With HSE12, we obtain for orthorhombic WPd₄Au(1 1 0) (Pmmm, orthorhombic) (thickness t = 4.5 Å) a theoretical electronic band gap of 0.00 eV. Calculations on the (110) surface of Ti2Pt2GaSb (I-42d) (10.7 Å film) with DFT-HSE06 yield a theoretical electronic band gap of 0.23 eV. Calculations on triclinic AuSbS₂(0 1 0) (P-1, triclinic) (thickness t = 11.6 Å) with HSE12 yield a theoretical electronic band gap of 1.66 eV. Calculations on orthorhombic TaRhGe (Pnma, orthorhombic) with WC yield a theoretical electronic band gap of 0.00 eV. Calculations on tetragonal Ru₂CoCuAl₂(1 0 1) (P4/mmm, tetragonal) (thickness t = 8.3 Å) with DFT-HSE06 yield a theoretical electronic band gap of 0.00 eV. With DFT-PBEsol, we obtain for Cd2GePbAs4 (Fmm2) a theoretical electronic band gap of 0.00 eV. With DFT-HSE06, we obtain for a film, in (10-10) orientation, of HfAgZn (thickness t ≈ 13 Å (ordered-cell indices), Cd substitution at the outermost Ag sites) a theoretical electronic band gap of 0.00 eV. Calculations on AuCuSn2 (P-3m1) with HSEsol yield a theoretical electronic band gap of 0.00 eV. Calculations on monoclinic Li₅CuO₄ (C2/m, monoclinic) with TM yield a theoretical electronic band gap of 1.25 eV. Calculations on the (010) surface of FeNiB2 (P21/m) (7.5 Å film) with DFT-r2SCAN yield a theoretical electronic band gap of 0.00 eV. Calculations on a 2D slab of triclinic TiS₂I₂ (P-1, triclinic) (1 ML) with DFT-r2SCAN yield a theoretical electronic band gap of 1.07 eV. With DFT-r2SCAN, we obtain for MnPt6Ni5 (P2/m) a theoretical electronic band gap of 0.00 eV. With SOGGA, we obtain for rhombohedral Sc₄Ag₂ZnGa(11-20) (R-3m, rhombohedral) (thickness t = 9.5 Å) a theoretical electronic band gap of 0.00 eV. With DFT-HSE06, we obtain for monoclinic Rb₂VSe₅(0 0 1) (C2, monoclinic) (thickness t = 14.8 Å) (remark: not the ground state) a theoretical electronic band gap of 0.37 eV. With TASK, we obtain for cubic BaCaMgMoO₆ (F-43m, cubic) a theoretical electronic band gap of 2.85 eV. With mBEEF, we obtain for PtPd8Zn2 (C2/m) a theoretical electronic band gap of 0.00 eV.